Mo3Pd (Pm-3n) | r2SCAN | energy of formation 0.11 eV/atom
ScRhIn5 (P4/mmm) | SCAN (remark: doubtful: it includes the strain energy of another functional's geometry) | energy of formation -0.50 eV/atom
tetragonal SnTiO3 (P4mm) | r2SCAN (remark: doubtful: it includes the strain energy of another functional's geometry) | energy of formation -2.44 eV/atom
Pb4CdS5 (I4/mmm) | MACE-MPA-0 (machine-learned potential) | energy of formation -0.52 eV/atom
In4NP2As (C2) | optPBE-vdW (remark: doubtful: it includes the strain energy of another functional's geometry) | energy of formation -0.07 eV/atom
cementite-type Ni3C | rSCAN (remark: doubtful: it includes the strain energy of another functional's geometry) | energy of formation 0.07 eV/atom; vs experiment: Ni3C (R-3c): formation enthalpy = 9.2 kcal/mol (298 K)
Pt2Ta2SSe7 (P3m1) | rev-vdW-DF2 | energy of formation -0.59 eV/atom
zirconium molybdenum silicide (Zr2MoSi2) (C2/m) | PBEsol | energy of formation -0.77 eV/atom
Ga2Al2BP5 (R3m) | PBEsol | energy of formation -0.32 eV/atom
manganese cobalt palladium germanide (MnCoPd2Ge8) (I4mm) | r2SCAN (remark: not the ground state) | energy of formation 0.13 eV/atom
hafnium niobium oxide (HfNb3O6) (R-3) | HSE06 (remark: doubtful: it includes the strain energy of another functional's geometry) | energy of formation -2.87 eV/atom
CaPdAgSn2 (F222), F222 order | r2SCAN | energy of formation -0.47 eV/atom
Ga6NPAs4 (Pm) | MACE-MPA-0 (machine-learned potential) | energy of formation -0.28 eV/atom
Ti3VC4 (Cmmm) | HSE06 (remark: doubtful: it includes the strain energy of another functional's geometry) | energy of formation -0.91 eV/atom
C16H28N2O2Zn (C2) | LDA (remark: doubtful: the cell isn't fully relaxed) | energy of formation -0.34 eV/atom
Mg2Sn2PAs3 (Pm) | PBEsol+D3(BJ) (remark: doubtful: it includes the strain energy of another functional's geometry) | energy of formation -0.18 eV/atom
molybdenum nickel antimonide (MoNi9Sb2) (P4/mmm) | LDA (remark: doubtful: it includes the strain energy of another functional's geometry) | energy of formation -0.06 eV/atom
WIr2Co (Ama2) | PBEsol | energy of formation -0.27 eV/atom
titanium silver fluoride (TiAgF6) (P-1) | SCAN (remark: doubtful: it includes the strain energy of another functional's geometry) | energy of formation -2.75 eV/atom
lanthanum rhodium silicide (LaRh2Si2) (I4/mmm) | r2SCAN | energy of formation -1.13 eV/atom
Ta-Ti-V-Fe compound Ta4TiV3Fe4 (P2/m) | PET-OMat-S (machine-learned potential) | energy of formation -0.22 eV/atom
potassium gold fluoride (KAuF4) (P4/mmm) | LDA | energy of formation -1.74 eV/atom
Ta-Mo compound Ta3Mo4 (I4/mmm) | PET-OMat-S (machine-learned potential) | energy of formation -0.18 eV/atom
scandium telluride (Sc2Te3) (R-3c) | MACE-MPA-0 (machine-learned potential) | energy of formation -1.22 eV/atom